First-principles data

Compound  Symmetry  Method  Remark  Result  lab value
BAl3Sb2As2  Cmm2  PET-OMat-S (machine-learned potential)  -  Hill-averaged shear modulus GH 37.11 GPa; E_VRH 93.66 GPa; Voigt-Reuss-Hill Poisson ratio ν_VRH 0.262; empirically estimated Vickers hardness 5.603 GPa; polycrystalline P-wave velocity 5.231 km s⁻¹; shear sound speed (polycrystalline) 2.970 km s⁻¹  -
Hg2SiSe4  I-42m  MACE-MPA-0 (machine-learned potential)  -  Hill-averaged shear modulus GH 8.02 GPa; E_VRH 21.85 GPa; elastic stiffness constant C11 28.34 GPa; elastic stiffness constant C12 24.45 GPa; elastic stiffness constant C13 24.39 GPa; elastic stiffness constant C33 36.01 GPa  -
TaNbSi2P2  Pm  PBEsol  doubtful: the cell's symmetry or starting geometry may have kept it from a lower structure  Hill-averaged shear modulus GH 60.22 GPa; E_VRH 158.5 GPa  -
IrZn7  Fm-3m  SevenNet-l3i5 (machine-learned potential)  -  Hill-averaged shear modulus GH 8.93 GPa; E_VRH 26.06 GPa; elastic stiffness constant C11 123.3 GPa; elastic stiffness constant C12 97.38 GPa; elastic stiffness constant C44 6.93 GPa; Voigt-Reuss-Hill Poisson ratio ν_VRH 0.459  -
Ta2Pd  I4/mcm  EAM (force field)  -  Hill-averaged shear modulus GH 60.24 GPa; E_VRH 165.8 GPa; elastic stiffness constant C11 303.4 GPa; elastic stiffness constant C12 232.5 GPa; elastic stiffness constant C13 173.3 GPa; elastic stiffness constant C33 271.6 GPa  -
ordered MgS0.25Se0.5Te0.25  I-42m  AM05  -  Hill-averaged shear modulus GH 15.32 GPa; E_VRH 41.25 GPa; elastic stiffness constant C11 57.03 GPa; elastic stiffness constant C12 38.68 GPa; elastic stiffness constant C13 38.85 GPa  -
Cd2ZnTe3  P3m1  Stillinger-Weber (force field)  -  Hill-averaged shear modulus GH 20.20 GPa; E_VRH 52.97 GPa; elastic stiffness constant C11 79.93 GPa; elastic stiffness constant C12 34.48 GPa; elastic stiffness constant C13 29.58 GPa; elastic stiffness constant C33 73.90 GPa  -
AuSnSb  P3m1  SevenNet-l3i5 (machine-learned potential)  -  Hill-averaged shear modulus GH 9.87 GPa; E_VRH 27.91 GPa; elastic stiffness constant C11 63.13 GPa; elastic stiffness constant C12 47.23 GPa; elastic stiffness constant C13 51.47 GPa; elastic stiffness constant C33 66.16 GPa  -
Mn2Co2PtNi3  C2/m  PET-OMat-S (machine-learned potential)  not the ground state  Hill-averaged shear modulus GH 80.21 GPa; E_VRH 213.6 GPa; highest Γ-point phonon frequency of the simulation cell 332.3 cm^-1; Voigt-Reuss-Hill Poisson ratio ν_VRH 0.332; polycrystalline P-wave velocity 5.562 km s⁻¹; shear sound speed (polycrystalline) 2.792 km s⁻¹  -
beta-SnSe  Cmcm  LDA  -  Hill-averaged shear modulus GH 20.58 GPa; E_VRH 54.03 GPa; Voigt-Reuss-Hill Poisson ratio ν_VRH 0.312  SnSe (Pnma): shear modulus 9.7 GPa (ultrasonic pulse echo), Young's modulus 26.4 GPa (ultrasonic pulse echo), Poisson's ratio 0.37 (ultrasonic pulse echo)
CaGa2SSe3  P1  PET-OMat-S+D3(BJ) (machine-learned potential)  -  Hill-averaged shear modulus GH 14.62 GPa; E_VRH 37.55 GPa; Voigt-Reuss-Hill Poisson ratio ν_VRH 0.284; polycrystalline P-wave velocity 3.359 km s⁻¹; shear sound speed (polycrystalline) 1.845 km s⁻¹; Debye temperature from elastic constants 210.1 K  -
PbCdTe2  C2/m  SevenNet-0 (machine-learned potential)  -  Hill-averaged shear modulus GH 6.85 GPa; E_VRH 19.35 GPa; Voigt-Reuss-Hill Poisson ratio ν_VRH 0.413; polycrystalline P-wave velocity 2.495 km s⁻¹; shear sound speed (polycrystalline) 0.959 km s⁻¹; Debye temperature from elastic constants 101.9 K  -